First-principles data

At the r²SCAN+rVV10 level, a freestanding (001)-oriented Hf₀.₅Zr₀.₅O₂ thin film 6 cation layers thick, cut from the ferroelectric orthorhombic Pca2_1 phase (polarization parallel to c, Hf and Zr on alternate planes, 1×2 cell, 2 × (OH⁻ added at the polarization's positive face, H⁺ added at its negative face), 1 Ca substituting Hf and 1 O vacancy per 53 Å² cell, dopants in the middle layers of the film) (remark: not checked against measurements; includes a rearrangement of a face) shows a solution energy (taking up rock-salt CaO and giving off monoclinic HfO2) of 0.149 eV per Ca. According to one-shot HSE06 on r²SCAN+rVV10 orbitals and geometries, a freestanding (100)-oriented ZrO₂ thin film 6 cation layers thick, cut from the ferroelectric orthorhombic Pca2_1 phase (polar along c, 1×2 lateral cell, bare faces, 1 Ca for Zr with 1 O vacancy per 51 Å², dopants in the innermost layers) (remark: not checked against measurements; the doped film is only metastable; includes a rearrangement of a face) has a solution energy (taking up rock-salt CaO and giving off monoclinic ZrO2) of 0.961 eV per Ca.